θ-TaN(0001) with every next-layer N site taken by NH, reaction N-H* + MoO2Cl2 → N-MoO2Cl* + HCl, 0.89 nm² supercell | r2SCAN+rVV10 (remark: a structure isn't fully relaxed) | newly formed Mo-N bond length in the product: 1.88 Å
Si(100)-(2×1):NH2,H (one pair per dimer, NH2 confined to one side of the dimer row), reaction N-H* + MoCl5 → N-MoCl4* + HCl, 1.18 nm² supercell | r2SCAN+rVV10 (remark: other bonds change too) | newly formed Mo-N bond length in the product: 1.90 Å